First-principles data

| Compound | Symmetry | Case | Method | Remark | Result |
|---|---|---|---|---|---|
| TiNbW2N4 | Amm2 | - | r²SCAN+rVV10 | - | N(E) within ~0.4 eV of EF 0.270 states/eV per atom |
| BaPt2Sb2 | C2/m | neutral Pt vacancy (next to 1 Pt and 4 Sb), 40-atom cell | BLYP | - | N(E) within ~0.4 eV of EF 0.496 states/eV per atom |
| As8 Hf3 Y5 | R-3m | substitutional phosphorus on the arsenic site (next to 3 Hf and 3 Y), 1 in 16 | DFT (r2SCAN) | - | N(E) within ~0.4 eV of EF 0.299 states/eV per atom |
| Mo1 Re1 S8 Sn2 | P1 | substitutional germanium on the tin site (site 1 of 2), 1 in 6 | r²SCAN+rVV10 | - | N(E) within ~0.4 eV of EF 0.276 states/eV per atom |
| C2 Nb1 Ta1 | R-3m | - | optB88-vdW | - | N(E) within ~0.4 eV of EF 0.347 states/eV per atom |
| Ag2 Ca3 Mg1 | P4/mmm | neutral magnesium monovacancy, 24-atom cell | vdW-DF2 | - | N(E) within ~0.4 eV of EF 0.743 states/eV per atom |
| Ag9 Sr3 Zn2 | Immm | substitutional calcium on the strontium site (16-fold site), 16.7% Ca | hybrid DFT (HSE06) | - | N(E) within ~0.4 eV of EF 0.326 states/eV per atom |
| Si4 Ti2 V3 | P2₁/c | - | WC | - | N(E) within ~0.4 eV of EF 0.546 states/eV per atom |
| Ag14 Ga1 Sn1 | Amm2 | - | r²SCAN+SOC | - | N(E) within ~0.4 eV of EF 0.272 states/eV per atom |
| Al1 C3 Mo2 Ti2 | P3m1 | substitutional nitrogen on the carbon site (site 6 of 6), 16.7% N | rev-vdW-DF2 | - | N(E) within ~0.4 eV of EF 0.472 states/eV per atom |
| Al4 Sc1 Ta1 | F-43m | substitutional lanthanum on the scandium site, 1 in 4 | hybrid DFT (HSE06) | - | N(E) within ~0.4 eV of EF 0.212 states/eV per atom |
| Cu1 Pd1 V3 | I4mm | neutral copper monovacancy, 25-atom cell | r²SCAN+SOC | - | N(E) within ~0.4 eV of EF 0.897 states/eV per atom |
| anti-ReO3-type sodium nitride | - | neutral sodium monovacancy, 32-atom cell | DFT (r2SCAN) | - | N(E) within ~0.4 eV of EF 0.767 states/eV per atom |
| S1 Sn1 Te1 | C2 | neutral tin on the tellurium site (site 2 of 2), 24-atom cell | r²SCAN+SOC | doubtful: the average over energy may be far from the value at the Fermi level itself, and can even change the other way | N(E) within ~0.4 eV of EF 0.188 states/eV per atom |
| Sr2IrPdO6 | P-1 | neutral Sr vacancy, 30-atom cell | vdW-DF-cx | - | N(E) within ~0.4 eV of EF 0.531 states/eV per atom; DOS spin polarization near EF 13.55 %; total spin magnetic moment of the cell 6.029 Bohr magnetons; maximum spin magnetic moment on a single atom 0.909 Bohr magnetons |
| Sn1 Zr2 | I4/mmm | neutral tin monovacancy, 27-atom cell | DFT (PBEsol) | doubtful: the average over energy may be far from the value at the Fermi level itself, and can even change the other way | N(E) within ~0.4 eV of EF 0.855 states/eV per atom |